AlIn2N3 in Cmc21, #36 by DD-RSH-CAM with spin-orbit coupling → computed VBM–CBM gap 2.35 eV
BaSiN2(010) in Cmce, #64 by DFT-r2SCAN (remark: on (010), with the saddle 0.84 eV below the gas) → H2O dissociation barrier starting from the gas-phase molecule at the r2SCAN level 0.00 eV
W2Sn2Ti3O16 in Aea2, #41 by r²SCAN+rVV10 → E_f -2.60 eV/atom
Sc3MgCu8 in P3m1, (01-13) surface by DFT-r2SCAN → E_surf 1.59 J/m²